Calculated properties

At the r²SCAN+rVV10 level, Ca-doped m-HfO₂ (P21/c), 3.12 cat% Ca, with 1.56% compensating O vacancies (clamped to the polar phase's (001) plane at 0% biaxial strain, in its own lowest orientation, one quasi-random Hf31CaO63 cell) shows a density of 9.994 g/cm3 and an effective polar vibrational mode frequency of 345 cm⁻¹.
According to r2SCAN, a Ga atom (with a share of the trapped electrons; neighbours O at 1.85, 1.93 and 1.97 Å; nearest metal Zn at 2.42 Å; 1.53 Å from the defect) at an O vacancy (charge 0; the missing O was bonded to 1 Ga and 3 Zn; nearest metals Ga at 1.5 Å, Zn at 1.5 Å, Zn at 2.6 Å, Zn at 2.7 Å and Ga at 3.6 Å) in non-crystalline InGaZnO₄ (remark: such values missed their lab check; a learned potential made the glass) has a ⁷¹Ga quadrupolar coupling constant C_Q of -30.0 MHz and a η (EFG) of 0.53.
According to transition-state theory on optB88-vdW//r²SCAN+rVV10, the reaction HfCl4 → HfCl3* + Cl* at a full inhibitor layer of butylphosphonic acid (bound by BuPO3H2 + OH* → PC4H10O3* + H2O; 3.3 per nm²) on a-HfO₂ (6.7 OH/nm²) (1.19 nm² cell, gas at 10 Pa) (remark: not checked against measurements; a lower path may exist; from a constrained structure, not a true saddle; one patch of a glass that a learned potential made; the top may be a constrained point on the way into the layer; with estimated vibrations) has a log k (base 10, k in s⁻¹) for the surface reaction from the adsorbed state at 250 °C of 4.2.
According to r2SCAN, Fe at a substitutional site in fcc copper (remark: the same calculation in PBEsol missed its lab check) has a triply degenerate eigenvalue of the elastic dipole tensor (> 0 for dilatation of the crystal) of 1.3 eV.
At the transition-state theory on PBEsol with r²SCAN+rVV10's prefactor level, a single Mo adatom at a close-packed step on Mo(110) with Sn in every other edge site (remark: the same calculation in r2SCAN+rVV10 missed its lab check on barriers; the adatom is metastable, as it's lower once it enters or rearranges the surface; the added element's arrangement is assumed) shows a hopping rate per path for step descent at 25 °C of 3.1e-26 s⁻¹, a hopping rate per path for step descent at 100 °C of 1.5e-18 s⁻¹, a hopping rate per path for step descent at 250 °C of 8.5e-10 s⁻¹ and a hopping rate per path for step descent at 400 °C of 6.1e-05 s⁻¹.
At the r²SCAN+rVV10 level, one CH4 molecule in glassy SiO₂ of low density (at one cell's lowest site, centred 3.2 Å from the nearest atom of the undisturbed glass, closest contact H to O 2.68 Å, at rest) (remark: the glass is a bond-switching model) shows an ω_harm of the guest (highest mode, fixed host) of 3150 cm⁻¹, a rigid-host harmonic frequency ω of guest mode 2 (in descending order of frequency) of 3140 cm⁻¹, a harmonic vibrational frequency of the guest's 3rd highest mode with the glass atoms frozen of 3120 cm⁻¹, a 4th highest harmonic frequency of the guest (host atoms fixed) of 3010 cm⁻¹, a 5th highest harmonic frequency of the guest (host atoms fixed) of 1550 cm⁻¹ and a 6th highest harmonic frequency of the guest (host atoms fixed) of 1540 cm⁻¹.
At the rev-vdW-DF2 level, Ru_6 cluster on β-Si₃N₄(101̄0) with 4.5 NH₂ and 4.5 NH groups per nm² (lowest form found, unreacted with the surface) (remark: the same calculation in r2SCAN+rVV10 missed its lab check) shows a per-atom energy with the bulk metal as zero of 2.60 eV, an Eb/n relative to isolated gas-phase atoms (positive = bound) of 4.56 eV and a dissociation energy into adsorbed 4-atom and 2-atom clusters of 4.79 eV.
At the optB88-vdW//rev-vdW-DF2 level, *CH₃C(O)₂CHC(CH)O + *O → *CH₃C(O)₂CC(CH)O + *OH on Ru(101̄5) (remark: the same calculation in rev-vdW-DF2 missed its lab check) shows an activation barrier with respect to the separately adsorbed reactants of 1.85 eV.
At the r2SCAN level, a self-supporting film (orientation (001), thickness 0.39 nm) of tetragonal tungsten disilicide in I4/mmm (3 atomic layers, both faces Si-terminated and cut 1.29 Å above the next W layer, 300 K, current along [110]) (remark: not checked against measurements; a lower magnetic state may have been missed) shows a G_ball/W of 7.21 G₀/nm, an area-normalized ballistic conductance of 1.43 ×10¹⁵ S/m², a conductance per unit cross section relative to bulk in the ballistic limit of 10.9 and a conductivity relative to bulk at the same constant relaxation time of 8.99.
According to ωB97M-V//ωB97X-D3(BJ), the formation of the CF₃CH(O)CF₃⁺/H⁻ ion pair (cation rearranged) in electron collisions with free (CF₃)₂CHOH molecules (parent molecule: hexafluoroisopropanol) (remark: not checked against measurements) has a thermochemical threshold Eth(0 K) of 11.96 eV.
At the rev-vdW-DF2 level, CH3CC adsorbed on Al-terminated Al3Ta(110) (remark: this method missed its lab check) shows a ΔEf [CH₄(g)/H₂(g) reference] of 3.71 eV.
According to scalar-relativistic r²SCAN, a two-atom system of uncharged Cr and Cu in free space (lowest electronic state found, relative to the separate atoms) (remark: not checked against measurements) has an interaction energy at a separation of 0.6 Å of 595.9 eV, an interaction energy at a separation of 0.7 Å of 333.5 eV, an interaction energy at a separation of 0.8 Å of 198.0 eV, an interaction energy at a separation of 0.9 Å of 121.0 eV, an interaction energy at a separation of 1 Å of 74.61 eV and an interaction energy at a separation of 1.1 Å of 46.29 eV.
At the HSE06 on r²SCAN geometries level, a Zn atom (bonded to 4 O; 3.81 Å from the defect) at interstitial H (charge -1; as a hydroxyl; nearest metals Zn at 2.5 Å, In at 2.5 Å, Zn at 2.6 Å, Zn at 2.6 Å and In at 2.7 Å) in amorphous In-Ga-Zn-O (In:Ga:Zn = 1:1:4) (remark: such values missed their lab check; a learned potential made the glass; it may ionize in a larger cell; metals trap two of the electrons, and in HSE06 such forms are almost never as stable as charge +1; includes a lasting rearrangement of the glass) shows a ⁶⁷Zn quadrupole coupling constant (C_Q) of -26.2 MHz.
According to r2SCAN, an In atom (bonded to 6 O at 2.09 to 2.39 Å) in amorphous oxide of In and Ga in the atomic ratio 1:1 (defect-free, quenched sample 3) (remark: such values missed their lab check, which had only other elements; a learned potential made the glass) has a QCC C_Q for In-115 of -155 MHz and a η (EFG) of 0.78.
According to r²SCAN+rVV10 with PBEsol's Born charges and ε∞, perovskite-phase SrTiO₃ with 2 yttrium substituted for titanium and 1 oxygen vacancy for every 4 formula units (lowest arrangement found, stress-free, space group Pm, pseudocubic axes a ≤ b ≤ c, single domain at 0 K and fixed strain) (remark: this method missed its lab check; omits the quantum motion that keeps real SrTiO3 non-polar) has a large-signal permittivity along a over ±1 MV/cm of 24.0, an a-axis polarisation induced by a field of 1 MV/cm in the less polarisable sense of 2.04 μC/cm2, an energy-storage density W at E = 1 MV/cm (E ∥ a, stiffer sense) of 1.01 J/cm³, a dielectric polarisation induced along a by a 1 MV cm⁻¹ field in the higher-permittivity sense of 2.04 μC/cm2 and a volumetric energy density on charging to 1 MV cm⁻¹ in the dielectrically softer sense along a of 1.02 J/cm³.
At the B3LYP-D4/C-PCM with no outer waters level, the neutral complex [Cu(NO₃)(OH)(H₂O)₃] in water (square pyramidal, doublet, ligand bound by 1 O; ligand, in any protonation state: nitrate) shows a r(O–H) for the most positive H of 0.972 Å, a vibrational zero-point energy of 266.7 kJ/mol and a Cu coordination number of 5.